Calculated properties

Sr-Hf co-doped wurtzite GaN with 4.17% Sr and 4.17% Hf on the cation sites, zero external stress, random alloy modelled by one Ga₄₄Sr₂Hf₂N₄₈ SQS
functional: r2SCAN+rVV10
remark: not checked against measurements
static permittivity perpendicular to c (at fixed strain): 10.06
static permittivity along c (at fixed strain): 11.52

wurtzite ZnO with Be on 8.33% of the cation sites, stress-free, one quasi-random Zn44Be4O48 cell
functional: DFT (LDA)
remark: not checked against measurements
static permittivity perpendicular to c (at fixed strain): 9.05
static permittivity along c (at fixed strain): 9.81

wurtzite-structure AlN with an overall cation-site In fraction of 16.7% and the dopants placed only in every other basal plane, Al₄₀In₈N₄₈ supercell, cell shape and volume relaxed to zero stress
functional: DFT-r2SCAN
static permittivity perpendicular to c (at fixed strain): 8.47
static permittivity along c (at fixed strain): 9.65

w-GaN:B with B at 16.7% of cation sites, (0001) film, in-plane biaxial strain +3%, a single quasi-random Ga₄₀B₈N₄₈ configuration
functional: DFT-r2SCAN
remark: not checked against measurements
static permittivity perpendicular to c (at fixed strain): 11.29
static permittivity along c (at fixed strain): 11.16

wurtzite Al₀.₆₇Sc₀.₃₃N co-doped with Si on 2.08% of cation sites and C on 2.08% of anion sites, zero external stress, random alloy modelled by one Al₃₁Sc₁₆SiCN₄₇ SQS
functional: DFT-HSE06
static permittivity perpendicular to c (at fixed strain): 9.33
static permittivity along c (at fixed strain): 13.23

wurtzite Zn₀.₆₇Mg₀.₃₃O with 4.17% of the anions replaced by S, zero external stress, random alloy modelled by one Zn₃₂Mg₁₆O₄₆S₂ SQS
functional: DFT-PBEsol
remark: not checked against measurements
static permittivity perpendicular to c (at fixed strain): 8.14
static permittivity along c (at fixed strain): 9.26

Al₀.₇₅Sc₀.₂₅N (wurtzite), O content 6.25% of anion sites, compensating cation vacancies 2.08% of cation sites, (0001) film, in-plane biaxial strain +3%, a single quasi-random Al₃₅Sc₁₂N₄₅O₃ configuration
functional: r2SCAN+rVV10
remark: not checked against measurements
static permittivity perpendicular to c (at fixed strain): 9.36
static permittivity along c (at fixed strain): 13.13

Mg-Si co-doped wurtzite GaN with 8.33% Mg and 8.33% Si on the cation sites, zero external stress, random alloy modelled by one Ga₄₀Mg₄Si₄N₄₈ SQS
functional: DFT-HSE06
remark: not checked against measurements
static permittivity perpendicular to c (at fixed strain): 9.34
static permittivity along c (at fixed strain): 10.39

wurtzite Zn0.67Mg0.33O with Ce on 2.08% of the cation sites and compensating vacancies on 2.08% of the cation sites, stress-free, one quasi-random Zn30Mg16CeO48 cell
functional: DFT-r2SCAN
remark: not checked against measurements
static permittivity perpendicular to c (at fixed strain): 8.55
static permittivity along c (at fixed strain): 9.09

wurtzite ZnO with Mg on 4.17% of the cation sites, stress-free, one quasi-random Zn46Mg2O48 cell
functional: DFT-HSE06
remark: not checked against measurements
static permittivity perpendicular to c (at fixed strain): 7.97
static permittivity along c (at fixed strain): 8.91

w-ZnO:Ca with Ca at 8.33% of cation sites, zero external stress, random alloy modelled by one Zn₄₄Ca₄O₄₈ SQS
functional: r2SCAN+rVV10
remark: not checked against measurements
static permittivity perpendicular to c (at fixed strain): 8.54
static permittivity along c (at fixed strain): 9.66

wurtzite GaN with Mg on 8.33% of the cation sites and Sn on 8.33% of the cation sites, stress-free, one quasi-random Ga40Mg4Sn4N48 cell
functional: DFT-r2SCAN
remark: not checked against measurements
static permittivity perpendicular to c (at fixed strain): 9.95
static permittivity along c (at fixed strain): 11.23

wurtzite GaN with Dy on 25% of the cation sites, stress-free, one quasi-random Ga36Dy12N48 cell
functional: DFT-r2SCAN
remark: not checked against measurements
static permittivity perpendicular to c (at fixed strain): 11.10
static permittivity along c (at fixed strain): 13.46

Mg-Ta co-doped wurtzite AlN with 25% Mg and 12.5% Ta on the cation sites, (0001) film, in-plane biaxial strain -2%, a single quasi-random Al₃₀Mg₁₂Ta₆N₄₈ configuration
functional: DFT-PBEsol
remark: not checked against measurements
static permittivity perpendicular to c (at fixed strain): 9.30
static permittivity along c (at fixed strain): 11.35

wurtzite AlN with Mg on 16.7% of the cation sites and V on 8.33% of the cation sites, stress-free, one quasi-random Al36Mg8V4N48 cell
functional: DFT-HSE06
static permittivity perpendicular to c (at fixed strain): 9.10
static permittivity along c (at fixed strain): 10.82

Zn-Ti co-doped wurtzite AlN with 8.33% Zn and 8.33% Ti on the cation sites, (0001) film, in-plane biaxial strain +3%, a single quasi-random Al₄₀Zn₄Ti₄N₄₈ configuration
functional: r2SCAN+rVV10
remark: not checked against measurements
static permittivity perpendicular to c (at fixed strain): 9.39
static permittivity along c (at fixed strain): 12.84

wurtzite-phase GaN, (0001)-oriented film, -1% biaxial strain
functional: r2SCAN+rVV10
remark: not checked against measurements
static permittivity perpendicular to c (at fixed strain): 9.27
static permittivity along c (at fixed strain): 10.42

wurtzite-structure AlN with an overall cation-site Sc fraction of 41.7% and the dopants placed only in every other basal plane, Al₂₈Sc₂₀N₄₈ supercell, cell shape and volume relaxed to zero stress
functional: DFT-PBEsol
static permittivity perpendicular to c (at fixed strain): 10.64
static permittivity along c (at fixed strain): 12.94

GaN (wurtzite), O content 6.25% of anion sites, compensating cation vacancies 2.08% of cation sites, Ga₄₇N₄₅O₃ supercell, cell shape and volume relaxed to zero stress
functional: DFT-HSE06
remark: not checked against measurements
static permittivity perpendicular to c (at fixed strain): 9.05
static permittivity along c (at fixed strain): 10.25

Mg-Hf co-doped wurtzite GaN with 25% Mg and 25% Hf on the cation sites, zero external stress, random alloy modelled by one Ga₂₄Mg₁₂Hf₁₂N₄₈ SQS
functional: DFT-r2SCAN
remark: not checked against measurements
static permittivity perpendicular to c (at fixed strain): 10.27
static permittivity along c (at fixed strain): 13.45

wurtzite Al₀.₇₅Sc₀.₂₅N co-doped with 4.17% C and 4.17% O on the anion sublattice, zero external stress, random alloy modelled by one Al₃₆Sc₁₂C₂N₄₄O₂ SQS
functional: r2SCAN+rVV10
static permittivity perpendicular to c (at fixed strain): 9.12
static permittivity along c (at fixed strain): 14.07

wurtzite AlN co-doped with Mg on 4.17% of cation sites and O on 4.17% of anion sites, zero external stress, random alloy modelled by one Al₄₆Mg₂N₄₆O₂ SQS
functional: r2SCAN+rVV10
static permittivity perpendicular to c (at fixed strain): 7.70
static permittivity along c (at fixed strain): 9.20

Zn-W co-doped wurtzite AlN with 12.5% Zn and 4.17% W on the cation sites, zero external stress, random alloy modelled by one Al₄₀Zn₆W₂N₄₈ SQS
functional: r2SCAN+rVV10
static permittivity perpendicular to c (at fixed strain): 8.93
static permittivity along c (at fixed strain): 11.10

w-AlN:Y with Y at 33.3% of cation sites, (0001) film, in-plane biaxial strain -3%, a single quasi-random Al₃₂Y₁₆N₄₈ configuration
functional: DFT-PBEsol
remark: not checked against measurements
static permittivity perpendicular to c (at fixed strain): 11.05
static permittivity along c (at fixed strain): 12.87